Computed values

low-density a-InGaZnO4 (ρ = 5.53 g/cm³), O atom (neighbours Ga at 1.81 Å (which has 4 O), Zn at 1.99 Å (4 O), In at 2.06 Å (4 O); 1.8 Å from the defect) at an O vacancy (charge +2; the missing O was bonded to 3 In and 1 Ga; nearest metals Ga at 2.1 Å, In at 2.4 Å, In at 2.4 Å, In at 2.6 Å and In at 3.1 Å) by r2SCAN with half a core hole (remark: such values missed their lab check; a learned potential made the glass) => O K-edge XAS onset shift vs. the same atom in the defect-free structure 0.58 eV, O K-edge absorption centroid shift relative to the same atom without the defect -0.02 eV